Calculated properties

Calculations on dissolved Ir in MoC [P-6m2] (rich limits set by the pure elements or spontaneous vacancies, ignoring other compounds) with PBEsol on r2SCAN geometries (remark: the same calculation in r2SCAN missed its lab check; may not be converged with the cell's size; this route is in doubt) yield a Mo-rich equilibrium activation enthalpy of diffusion via V_C, with its most stable site as the zero of energy of 8.68 eV and an equilibrium activation energy Q for diffusion via C vacancies in the C-rich limit, measured from its lowest-energy site of 10.03 eV.

Calculations on palladium impurity atoms dissolved in TiC (titanium carbide) [Fm-3m, cubic] (rich limits set by the pure elements or spontaneous vacancies, ignoring other compounds) with PBEsol on r2SCAN geometries (remark: the same calculation in r2SCAN missed its lab check) yield a Ti-rich equilibrium activation enthalpy of diffusion via V_C, with its most stable site as the zero of energy of 2.59 eV and an equilibrium activation energy Q for diffusion via C vacancies in the C-rich limit, measured from its lowest-energy site of 4.60 eV.